Calculated properties

Formula & Case & Theory & Bader charge of the reacting Sc atom at the transition state [e] & Bader charge of the reacting O atom at the transition state [e] & Bader charge of the reacting S atom at the transition state [e] & Bader charge of the reacting F atom at the transition state [e] \\
\hline
bare bixbyite Sc2O3(111) & ligand transfer O* + SF4 → O-SF3* + F*, which hands F to a top Sc atom (originally bonded to 5 O), 1.67 nm² cell & r2SCAN+rVV10 & 2.10 & -1.26 & 2.34 & -0.72 \\